DFT results

compound	space group	system	functional	result
TiNbO4	#119	[001] axis strained uniaxially by +2%	AM05	mean atomic volume 12.5 Å3/atom
ScMo2B6	#191	-	r²SCAN-L	mean atomic volume 9.0 Å3/atom
ScO2	#2	-	DFT (r2SCAN)	DOS near EF (about ±0.2 eV) 0.317 states/eV per atom
BaLaAg2Sb2	#164	-	rSCAN	DOS near EF (about ±0.2 eV) 0.523 states/eV per atom